First-principles data

| Formula | Symmetry | Case | Functional | Nearest C–Ti separation [Å] | Nearest C–Al separation [Å] | off-center displacement of C from the vacancy at the nearest ideal Al site [Å] |
|---|---|---|---|---|---|---|
| Ti<sub>2</sub>AlN | P6<sub>3</sub>/mmc, #194 | carbon trapped by the aluminum vacancy, C next to 3 Ti and 2 Al | r2SCAN meta-GGA | 2.12 | 2.12 | 1.43 |